First-principles data

compound, space group, system, functional, magnetic-ion PDOS normalized to the total DOS at the poorer DMFT gap edge (0 when the gap is absent or determined by a wide band) [%]
Pd9Te, "P4/nmm, No. 129", "double counting: fixed, bands: pbesol, kelvin: 600", PBEsol+DMFT at 600 K with a fixed double counting, 0.00
La2Fe3Si4, "Cmcm, No. 63", "double counting: fixed, bands: pbesol, kelvin: 600", PBEsol+DMFT at 600 K with a fixed double counting, 0.00